Calculated properties

[r2SCAN+rVV10] cubic ZrO2(111) covered by hexagonal C(0001): shortest interfacial contact distance = 3.07 Å, interfacial dipole energy = -0.25 eV
[r²SCAN] InMo/amorphous Al2O3 interface (remark: a learned potential made the glass): metal work function after separation from the dielectric = 4.128 eV, unrelaxed W_sep = 0.505 J/m^2
[r2SCAN+rVV10] fcc Rh(110) covered by fluorite CaF2(110) (remark: this method missed its lab check): zero-frequency relative permittivity of the film in the normal direction = 6.93
[r2SCAN+rVV10] zinc-blende AlSb(111)B covered by hexagonal Ti(0001): shortest interfacial contact distance = 2.71 Å, interfacial dipole energy = -0.66 eV
[r2SCAN+rVV10] Pnma SrZrO3(010) on Fm-3m Rh(100) (remark: this method missed its lab check): out-of-plane static permittivity of the film's bulk crystal = 36.0, optical dielectric constant of the film's bulk crystal along the film normal = 4.25
[r2SCAN+rVV10] P4mm BaTiO3(110) on P21/c PrCuS2(110): ideal work of separation (W_sep) = 1.02 J/m^2, shortest interfacial contact distance = 2.07 Å, interfacial dipole energy = -0.90 eV
[r2SCAN+rVV10] cubic TiN(100) covered by orthorhombic YAlO3(001) (remark: an idealized interface; this method failed its lab check): inverse interface capacitance 1/C_i (ions frozen) = 0.3 m²/F, excess equivalent oxide thickness Δt_eq at fixed ionic positions = 0.1 Å
[r2SCAN+rVV10] P43212 ZnP2(001) on P-4m2 AlInP2(001) [zincblende (100)]: ideal work of separation (W_sep) = 0.57 J/m^2, shortest interfacial contact distance = 2.46 Å, interfacial dipole energy = 0.03 eV
[r2SCAN+rVV10] Hf(0001) on NaF(110) (rock salt structure): equilibrium interface separation d_eq = 2.25 Å
[r2SCAN with hybrid band edges] 4H-SiC channel with an amorphous Sm0.7Sr0.3O1.35 dielectric (remark: a learned potential made the glass; 4f levels left out): VBO (hole barrier) = 2.031 eV
[r2SCAN+rVV10] α-Al4SiC4(10-10) covered by MAX-phase Zr2InN(0001): shortest interfacial contact distance = 2.38 Å, interfacial dipole energy = 1.28 eV
[HSE06 + SOC] AlGaP (Al fraction 0.75)/AlGaP (Al fraction 0.125) heterojunction, coherently strained to (001)-oriented GaP: conduction-band edge of Al0.125Ga0.875P above that of Al0.75Ga0.25P = 0.392 eV, valence-band edge of Al0.75Ga0.25P above that of Al0.125Ga0.875P = -0.367 eV, calculated E_g(Al0.75Ga0.25P) = 2.206 eV, calculated E_g(Al0.125Ga0.875P) = 2.230 eV
[HSE06 + SOC] In0.5Al0.125Ga0.375Sb/InSb on InAs0.3125Sb0.6875(001): conduction-band edge of InSb above that of In0.5Al0.125Ga0.375Sb = -0.060 eV, valence-band edge of In0.5Al0.125Ga0.375Sb above that of InSb = -0.107 eV, calculated E_g(In0.5Al0.125Ga0.375Sb) = 0.277 eV, calculated E_g(InSb) = 0.111 eV
[r2SCAN+rVV10] AgMg(110) on Mo2N(001) (anti-anatase structure) (remark: this method failed its lab check): separation work = 2.20 J/m^2, work of adhesion (limited to the metal's work of cohesion) = 2.18 J/m^2, angle of contact = 0 degrees
[r²SCAN] a-SiO2/largely crystalline HfO2 stack with a dipole layer of 50% Cs/50% Te oxide (remark: a learned potential made the glass): threshold-voltage change (ΔV_TH) = -1.445 V, increase in total thickness (Δd) = 3.828 Å, energy difference ΔE per cation relative to the parent oxide crystal = -1.342 eV
[r²SCAN] WSi2 deposited on AlN(10-10): interface energy E_int = 2.70 J/m^2
[r2SCAN+rVV10] hexagonal WSe2(0001) covered by rock-salt LaBi(100): shortest interfacial contact distance = 3.40 Å, interfacial dipole energy = -0.16 eV
[r²SCAN] Hf2Ga3 deposited on AlGaN2(0001): interface energy E_int = 0.56 J/m^2
[r2SCAN+rVV10] monoclinic Al2O3(100) covered by cubic ScS(100): shortest interfacial contact distance = 2.98 Å, interfacial dipole energy = 0.15 eV
[r2SCAN+rVV10] α-GaGeTe(0001) covered by orthorhombic ZrPtGe(101): shortest interfacial contact distance = 2.93 Å, interfacial dipole energy = -0.35 eV
[r2SCAN+rVV10 with HSE06 band edges] P-3m1 La2O3(0001) on C2/m MgMoO4(110): valence-band edge of La2O3 above that of MgMoO4 = 1.40 eV, conduction-band edge of La2O3 above that of MgMoO4 = 1.56 eV
[r2SCAN with HSE06 band edges] Be3Co on amorphous HfO2 (remark: a learned potential made the glass; doubtful): p-type Schottky barrier = 4.30 eV
[r2SCAN+rVV10 with HSE06 band edges] hexagonal NbAu2(11-20)/cubic GaN(110) interface (remark: this method failed a lab check: a barrier's change between two metals on one substrate): n-type Schottky barrier = 1.15 eV, p-type Schottky barrier = 1.85 eV
[HSE06 + SOC] Mg0.0625Cd0.0625Zn0.875O/ZnO heterojunction, coherently strained to (0001)-oriented ZnO: conduction-band edge of ZnO above that of Mg0.0625Cd0.0625Zn0.875O = 0.064 eV, calculated E_g(Mg0.0625Cd0.0625Zn0.875O) = 2.428 eV, calculated E_g(ZnO) = 2.472 eV